Simulation summary

reaction MoH2Cp2* + H* → MoH2(Cp)* + CpH* on Mo(110) precovered with 11.4 H per nm², simulation cell of 1.75 nm² in the surface plane by RPBE//rev-vdW-DF2 (remark: an adsorbate's ring lies on the surface, and has nearly left its metal; an adsorbed state may be short-lived; the barrier may be far too high, as the path may not begin at the reactant's lowest pose; the barrier may be too low, as DFT didn't follow the whole path; DFT didn't follow the whole path) -> reaction barrier referenced to the separately adsorbed reactants 1.93 eV
an O vacancy with added H near the interface of amorphous HfO2 on amorphous Al2O3, 0.9 Å into the amorphous HfO2 from interface 1 by DFT (r2SCAN) (remark: one site in one model; its depth differs with its charge; not checked against measurements) -> detachment energy of hydrogen as a free atom when the Fermi level lies at the conduction band edge of amorphous HfO2 3.40 eV
*CH3N(CH)CH2 → *CH3N(CH)CH + *H over Pt(111) by harmonic transition-state theory on optB88-vdW//rev-vdW-DF2 (remark: the same calculation in rev-vdW-DF2 missed its lab check on barriers) -> log10(k_f/s⁻¹) at 200 °C 5.9, log10(k_f/s⁻¹) at 300 °C 7.2, log10(k_f/s⁻¹) at 400 °C 8.0, log10 of the reverse rate constant in s⁻¹ at 300 °C, per site at unit coverages 7.2
polar orthorhombic (Pca21) Hf0.25Zr0.75O2 with Ti on 3.12% of the cation sites, cell and ions relaxed to zero stress, single Zr24Hf7TiO64 SQS cell by DFT (r2SCAN) (remark: not checked against measurements) -> isotropic aggregate bulk modulus, (K_V + K_R)/2 191 GPa, polycrystalline shear modulus in the Hill approximation 105 GPa